Sr2SiS4 [Ama2] by r2SCAN, of the electrons alone → refr. index 2.081, birefringence 0.054
BaMnTc2O6 [R3, #146] by r2SCAN+U → total magnetic moment per atom 0.50 μB per atom
W3BP2 [Cmcm, #63] by PBE → total magnetic moment per atom 0.00 μB per atom
HeAl2F6 [Fd-3m, #227] by DD-r2SCANH → bandgap difference (lowest direct − fundamental, DD-r2SCANH) 0.43 eV
AgZn2InS4 [I-4, #82] by r2SCANh → E_f -0.81 eV/atom
TlCaHfF7 [Cmcm, #63] by HSE06 → cell volume per atom 16.7 Å^3/atom
Ta4NiP [P4/mcc, #124] by r²SCAN → bulk modulus B 235 GPa
CdCrF6 [R-3] by r2SCAN+U → total magnetic moment per atom 0.25 μB per atom